DFT results

r2SCAN + T-matrix and Boltzmann transport run on 3C-SiC, manganese dopant on a carbon site, charge state +2, 3 unpaired electrons, off-site Mn resembling a vacancy-interstitial pair, free-carrier scattering neglected, defect concentration 1 × 10²⁰ cm⁻³ (remark: this method missed its lab check on dopants that give free carriers; the defect's scattering is probably a little low; leaves out scattering by the defect's spin or reorientation; may not be converged in the phonon mesh) finished: lattice thermal conductivity at 300 K (free paths limited by boundaries to 20 nm) = 25.4 W/(m K), lattice thermal conductivity at 300 K (free paths limited by boundaries to 100 nm) = 47.7 W/(m K), lattice thermal conductivity at 300 K (free paths limited by boundaries to 1000 nm) = 72.7 W/(m K)